{"compound": "tantalum nitride Ta₅N₆", "space_group": "No. 193", "system": "Vac_N⁰, N chemical potential set to that of the pure element", "method": "PBEsol on rescaled r2SCAN geometries", "remark": "not checked against measurements; the real crystal is probably full of vacancies, unlike this ideal one", "formation energy [eV]": 2.83}